GAM predicts that K4InI3Br2 (space group C2/m) (remark: doubtful: it includes the strain energy of another functional's geometry) has an energy of mixing ΔE_mix (reference states: K₄InBr₅ and K₄InI₅, both in space group I4/m) of 8.097 meV atom⁻¹.